Formula & System & Functional & Remark & Result \\
\hline
clean Si(001)-2×1, with its top layer of Ge & reaction SiH2Cl2(g) → SiHCl2* + H* (dissociative adsorption) at the two atoms of one dimer (bare Ge and bare Ge), 2.36 nm² cell & HSE06-D3(BJ)//r2SCAN+rVV10 & r2SCAN+rVV10 missed its lab check on barriers & activation energy with respect to the adsorbed reactant 0.64 eV; ΔE‡ measured from the infinitely separated reactants 0.02 eV; backward reaction barrier 2.00 eV; overall kinetic barrier (largest cumulative energy climb between any state and a later one) 0.64 eV \\
clean Si(100)-p(2×2) with buckled dimers & Si atom (in H8NSi3; bonded to 3 H and N; Si-N 1.70 Å) of reacted trisilylamine (split into H8NSi3 (on Si) and H (on Si)), adsorption density 0.85 nm⁻² & HSE06 ΔSCF on r2SCAN+rVV10 geometries & not checked against measurements; other products may be lower & Si 2p3/2 core-electron binding energy shift (ΔCEBE) relative to Si attached to 3 H and N in an isolated SiH$_3$(NSi$_2$H$_6$) molecule -0.46 eV \\
gas-phase dissociation BMe2(SiCl3)⁺ → BMe(SiCl3) + CH3⁺ & - & ωB97M-V//ωB97X-D3(BJ) & not checked against measurements & energy change on dissociation at 0 K 5.00 eV \\
dissociative electron ionisation of an isolated HfF(NH$_3$) molecule into Hf(NH$_3$)⁺, atomic fluorine and 2 outgoing electrons & - & ωB97M-V//ωB97X-D3(BJ) & not checked against measurements & 0 K thermochemical threshold energy 12.39 eV \\